DFT results

| Formula | Case | Theory | Remark | Result |
|---|---|---|---|---|
| (11-24)[1-100] symmetric tilt grain boundary of hcp Re | - | r2SCAN | this method missed its lab check | grain boundary energy 1.603 J/m²; Vxs/A 0.11 Å |
| (112) symmetric tilt boundary with tilt axis [1-10] in C11b WSi2 | - | r2SCAN | not checked against measurements | grain boundary energy 1.663 J/m²; Vxs/A 0.39 Å |
| Σ11 (441)/(-2-25)[1-10] asymmetric tilt grain boundary in CsCl-type RhAl | - | PBEsol | not checked against measurements | grain boundary energy 1.564 J/m² |
| Σ77 (8-23)[11-2] symmetric tilt grain boundary in CsCl-type IrAl | - | r2SCAN | not checked against measurements | grain boundary energy 1.596 J/m²; Vxs/A 0.54 Å |
| Σ89 (994)[1-10] symmetric tilt grain boundary in bcc Ta | - | r2SCAN | this method missed its lab check; may depend on the cell's size | grain boundary energy 1.370 J/m²; boundary excess volume Vxs per unit area 0.14 Å |
| (110) twin interface in NiSi (MnP type) | - | PBEsol | not checked against measurements | grain boundary energy 0.600 J/m² |
| the Σ67 (337)[1-10] symmetric tilt grain boundary in fcc Al | - | PBEsol | the same calculation in r2SCAN missed its lab check; a lower structure may exist; may depend on the cell's size | grain boundary energy 0.390 J/m² |
| the Σ21 (4-21)[11-2] symmetric tilt grain boundary in bcc Mo | - | PBEsol | the same calculation in r2SCAN missed its lab check | grain boundary energy 2.127 J/m² |
| the Σ13 (31-40) twin boundary in WC-type MoP | - | r2SCAN | not checked against measurements | grain boundary energy 1.245 J/m²; Vxs/A 0.14 Å |
| the Σ29 (423)[11-2] symmetric tilt grain boundary in CsCl-type RuAl | - | PBEsol | not checked against measurements | grain boundary energy 1.511 J/m² |
| Σ59 (553)[1-10] symmetric tilt grain boundary in fluorite CoSi2 | - | PBEsol | not checked against measurements; may include another fault beside the boundary; a lower structure may exist; may depend on the cell's size | grain boundary energy 1.154 J/m² |
| bcc Nb grain boundary (symmetric tilt, Σ19, GB plane (532), rotation axis [-111]) | - | PBEsol | the same calculation in r2SCAN missed its lab check; may depend on the cell's size | grain boundary energy 0.879 J/m² |
| Σ35 (513)[11-2] symmetric tilt grain boundary in rock-salt TiC | - | RPBE | not checked against measurements | grain boundary energy 2.041 J/m² |
| the (11-22)[1-100] symmetric tilt grain boundary in AlB2-type TiB2 | - | r2SCAN | not checked against measurements | grain boundary energy 2.345 J/m²; Vxs/A 0.23 Å |
| (42-61) twin interface in hcp Ru | - | r2SCAN | this method missed its lab check | grain boundary energy 2.023 J/m²; Vxs/A 0.29 Å |
| Σ17 (223)[1-10] symmetric tilt grain boundary in rock-salt TaC | - | r2SCAN | not checked against measurements | grain boundary energy 2.256 J/m²; Vxs/A 0.24 Å |
| (323) twin boundary of C11b-MoSi2 | - | RPBE | not checked against measurements | grain boundary energy 1.460 J/m² |
| Σ67 (337)[1-10] symmetric tilt grain boundary in diamond-cubic Si | - | r2SCAN | not checked against measurements; a lower structure may exist; may depend on the cell's size | grain boundary energy 0.634 J/m²; boundary excess volume Vxs per unit area 0.40 Å |
| WC(32-53) twin GB (WC prototype) | - | PBEsol | not checked against measurements | grain boundary energy 4.001 J/m² |
| the asymmetric 53° grain boundary (-3 -15 1)/(-1 -15 3) in C49 ZrSi2 | - | PBEsol | not checked against measurements; a lower structure may exist | grain boundary energy 1.34 J/m² |
| Σ7 (321)[-111] symmetric tilt grain boundary in diamond-cubic C | - | r2SCAN | not checked against measurements | grain boundary energy 4.156 J/m²; boundary excess volume Vxs per unit area 0.10 Å |
| Σ29 (423)[11-2] symmetric tilt grain boundary in bcc W | - | PBEsol | the same calculation in r2SCAN missed its lab check | grain boundary energy 2.580 J/m² |
| asymmetric 26.5° grain boundary (7 -12 4)/(-13 -6 2) (Σ19) in L12 Al3Sc | - | RPBE | not checked against measurements; a lower structure may exist; may depend on the cell's size | grain boundary energy 0.97 J/m² |
| Σ5 (310)[001] symmetric tilt grain boundary in rock-salt TiN | - | r2SCAN | not checked against measurements | grain boundary energy 1.994 J/m²; Vxs/A 0.64 Å |
| Σ3 (55-7)/(-1-13)[1-10] asymmetric tilt grain boundary in fcc Ag | - | RPBE | the same calculation in r2SCAN missed its lab check; may depend on the cell's size | grain boundary energy 0.298 J/m² |
| (31-43) twin interface in TaN (WC type) | - | PBEsol | not checked against measurements; a lower structure may exist | grain boundary energy 3.530 J/m² |
| [1-10] asymmetric tilt boundary Σ9 (11 11 -1)/(-1-11) in fcc-Cu | - | RPBE | the same calculation in r2SCAN missed its lab check | grain boundary energy 0.709 J/m² |
| rock-salt MgO Σ3 (441)/(225)[1-10] asymmetric tilt grain boundary | - | HSE06 | not checked against measurements | grain boundary energy 1.732 J/m² |
| asymmetric 90° (1 0 1)/(1 1 -2) bicrystal boundary in RhSi (MnP prototype) | - | RPBE | not checked against measurements | grain boundary energy 0.82 J/m² |
| asymmetric 38.8° grain boundary (-8 -11 10)/(16 -5 -2) (Σ95) in fcc Ir | - | r2SCAN | not checked against measurements | grain boundary energy 1.93 J/m² |
| the (11-21)[1-100] symmetric tilt grain boundary in hcp Os | - | RPBE | the same calculation in r2SCAN missed its lab check | grain boundary energy 1.193 J/m² |
| the (032) twin boundary in C54 TiSi2 | with a the shortest axis and c the longest | PBEsol | not checked against measurements | grain boundary energy 1.218 J/m² |